Crystal  Space group  System  Functional  Remark  Result  lab value
Sr$_{2}$ZnAsN  P2$_{1}$/m, no. 11  temperature: 300  HSE  -  highest principal lattice thermal conductivity at 300 K from the Peierls–Boltzmann equation with the HSE06 hybrid functional 4.67 W m⁻¹ K⁻¹; average isotopically pure lattice thermal conductivity at 300 K (BTE, HSE06) 3.45 W m⁻¹ K⁻¹; four-phonon scattering fraction for heat-carrying phonons at 300 K (BTE, HSE06) 8.2 %; Λ$_{50}$ at 300 K (phonon BTE, HSE06) 23.7 nm; aa component of the lattice thermal conductivity tensor at 300 K (phonon Boltzmann equation, DFT-HSE06) 3.05 W m⁻¹ K⁻¹; BTE-calculated LTC along the b axis at 300 K using HSE06 4.67 W m⁻¹ K⁻¹  -
BaAu$_{2}$GeSe$_{4}$  I222, no. 23  -  r2SCAN+rVV10  -  min ω$_{opt}$(Γ) 28 cm^-1; maximum zone-center phonon frequency with LO-TO splitting 280 cm^-1; largest principal static dielectric constant 15.2  -
GaSbTe  Pnma, no. 62  -  r2SCAN+rVV10  -  net spin moment 0.00 μB per atom  -
Rb3Au4  Cmcm  -  r²SCAN  -  photon-energy span of the hyperbolic band 0.00 eV; CIE 1976 a,b chroma 6; color coordinate L* 69; redness (a*) -5; b* component in CIE L*a*b* color space 3; lowest plasma energy ħω_p over all polarisations 1.91 eV  -
(103)-oriented Nb$_{2}$AsO$_{6}$F surface  Imma, no. 74  -  r²SCAN  perhaps lowered by a distortion  surface energy 0.14 J/m²  -
Ni$_{3}$Zn$_{4}$  P6$_{3}$/m, no. 176  -  r²SCAN  -  rms electron velocity at the Fermi level 4.82 10⁵ m/s; ħω_p,a 4.49 eV; plasma energy along the b direction 4.49 eV; ω$_{p}$,c 5.74 eV  -
CaYAlSiO$_{6}$  Pc, no. 7  -  r²SCAN  -  r2SCAN electronic dielectric constant 3.72  -
IrBi2  Pnnm  -  r2SCAN+rVV10  -  calculated E$_{g}$ 0.00 eV  IrBi2 (phase not stated): band gap 0 eV (a metal, no gap)
TlAgPbAs2S5  P-1  -  r2SCANh  -  atomic volume 24.8 Å^3/atom  -
BaPdGa  P2$_{1}$3, no. 198  -  r²SCAN  -  intermediate-to-maximum principal plasma frequency ratio 1; α$_{sol}$ (flat surface) 49 %; T$_{vis}$ (daylight, 10 nm thick film) 27 %; localized surface plasmon resonance quality factor −ε$_{1}$/ε$_{2}$ at 633 nm 0.00; optical reflectance for 633 nm light 52 %; reflectance difference between polarizations at 633 nm 0 points  -
Cd$_{5}$OS$_{4}$  I$\bar{4}$m2, no. 119  -  HSE  -  calculated E$_{g}$ 1.74 eV  -
CdGa$_{5}$O$_{8}$  F$\bar{4}$3m, no. 216  -  r2SCAN, for the best-conducting or the mean polarisation  -  photon energy at which the imaginary part of the interband dielectric function reaches 1 (highest-conductivity polarization or polarization average) 1.04 eV; energy of the lowest-lying plasmon mode for the most conducting or the mean polarization 1.04 eV  -
LaRhGa6  P4/mmm  -  r²SCAN  -  formation energy from the elements -0.60 eV/atom  -
Ti$_{2}$VPd  P4/mmm, no. 123  -  G0W0@r2SCAN  -  τ$_{e}$ at 2 eV (G₀W₀) 4.1 fs; inelastic mean free path (IMFP) of 2 eV electrons from G₀W₀ 0.7 nm; inelastic mean free path (IMFP) of 5 eV electrons from G₀W₀ 0.5 nm; hot-hole lifetime at 2 eV (G0W0) 3.1 fs; hole λ$_{inel}$ (2 eV, G₀W₀) 0.7 nm  -
Tm$_{2}$Zn$_{17}$  R$\bar{3}$m, no. 166  -  r²SCAN  -  formation energy from the elements -0.27 eV/atom  -
MgCdSe2  I-42d  temperature: 300, mass of: Cd, mass: 200.6  Boltzmann equation in r2SCAN+rVV10, with Cd's mass set to 200.6  -  orientation-averaged phonon thermal conductivity at 300 K from the Boltzmann transport equation using r²SCAN and a modified mass for one element 3.93 W m⁻¹ K⁻¹; lattice thermal conductivity along the most conductive direction at 300 K (BTE, r2SCAN, atomic mass of one element changed) 3.94 W m⁻¹ K⁻¹; minimum over directions of the lattice thermal conductivity κ$_{l}$ at 300 K from r2SCAN Boltzmann transport with mass substitution on one element 3.93 W m⁻¹ K⁻¹; ratio of maximum to minimum directional lattice thermal conductivity at 300 K from the Boltzmann transport equation with r2SCAN and an altered atomic mass for one element 1.00; direction-averaged κ$_{L}$ at 300 K without isotope scattering (r2SCAN phonon BTE, modified atomic mass for one element) 4.02 W m⁻¹ K⁻¹; mean relative phonon linewidth at 300 K (BTE, r2SCAN, one element's mass changed) 1.44 %  -
ScNi2Ge  Fm-3m  (331) surface, no spin  r²SCAN  -  work function φ 3.61 eV  -
Cu$_{2}$ZnSiSeS$_{3}$  P1, no. 1  -  r²SCAN  -  bulk modulus B 83 GPa  -
rhombohedral K$_{2}$Sn$_{2}$O$_{3}$  -  -  HSE  -  calculated minimum vertical gap between the valence and conduction bands 1.78 eV; calculated band-gap energy (incl. SOC) 1.67 eV; calculated density 3.99 g cm⁻³; energy above the convex hull of competing phases -46 meV/atom  density 3.98 g/cm³ (rhombohedral)
TlMn$_{2}$Cl$_{6}$  P$\bar{3}$1m, no. 162  -  Boltzmann equation in r2SCAN+U+rVV10  without scattering by electrons or spins; metallic, and in good metals electrons carry most of the heat; the lattice part leaves out scattering by electrons, so may be too high  lattice thermal conductivity along the least conductive direction at 300 K (BTE, r2SCAN+U) 0.71 W m⁻¹ K⁻¹; ratio of maximum to minimum directional lattice thermal conductivity at 300 K from the Boltzmann transport equation with r2SCAN+U 1.39; average κ$_{L}$ at 300 K (r2SCAN+U+vdW) 0.895 W m⁻¹ K⁻¹  -
PtSnTe  Pca2$_{1}$, no. 29  -  r²SCAN  -  elastic shear modulus 60 GPa; E 152 GPa  -
Ho$_{2}$Sn$_{2}$O$_{7}$ pyrochlore  -  -  r2SCANh  -  calculated density 8.19 g cm⁻³; energy above the convex hull of competing phases -60 meV/atom  -
defect chalcopyrite HgGa$_{2}$Se$_{4}$  I$\bar{4}$, no. 82  -  DD-RSH-CAM with spin-orbit coupling  -  calculated bandgap difference (lowest direct − fundamental, DD-RSH-CAM) 0.00 eV  -
PtSbTe  P2$_{1}$3, no. 198  -  r²SCAN  -  bulk modulus B 101 GPa  -
(001)-oriented Sc$_{5}$SnTe$_{5}$ surface  C2/m, no. 12  -  r2SCAN+rVV10  -  work function φ 4.35 eV  -
SrZn2O3  Immm  -  MPB, on r2SCAN with the gap of HSE06  -  lower wavelength bound of a waveguide's anomalous-dispersion regime 677 nm  -
La$_{5}$Pb$_{3}$C  P6$_{3}$/mcm, no. 193  -  r²SCAN  the magnetic order is undecided  maximum local moment m$_{max}$ 0.13 Bohr magnetons; saturation magnetisation μ_0M_s 0.05 T; magnitude of the spin polarisation P at the Fermi energy 45 %  -
Sr$_{3}$MgO  Pm$\bar{3}$m, no. 221  -  r²SCAN  -  calculated E$_{g}$ 0.00 eV  -
Bi$_{6}$TeO$_{12}$  R$\bar{3}$, no. 148  -  DD-r2SCANH with spin-orbit coupling  -  minimum direct energy gap less the fundamental gap with the dielectric-dependent hybrid DD-r²SCANH 0.28 eV  -
Y$_{4}$Zn$_{3}$Al  Pmmm, no. 47  -  r²SCAN  -  r2SCAN square-wire resistivity ρ (w = 8 nm, T = 300 K, any SOC correction included) 52.1 micro-ohm cm; electron Drude lifetime τ$_{D}$ at T = 300 K from r2SCAN, with spin–orbit correction if any 8.8 fs; Ziman resistivity ρ$_{e}$-ph at T = 77 K 7.01 micro-ohm cm; r2SCAN plasma energy including any spin-orbit correction 3.73 eV; r2SCAN phonon-limited temperature coefficient of resistivity α at 300 K with any correction for spin-orbit coupling 0.354 % per K; r2SCAN electrical resistivity anisotropy ratio (max/min, including any SOC correction) 1.18  -
Ge2TeS2  Cc  -  r2SCAN+rVV10  -  calculated density 3.44 g cm⁻³; energy above the convex hull of competing phases 159 meV/atom; cohesion energy 3.46 eV/atom  -
Mg2SnSiN4  I-42m  -  G0W0@r2SCAN  or more  maximum directional hole effective mass (G₀W₀) 50 mₑ  -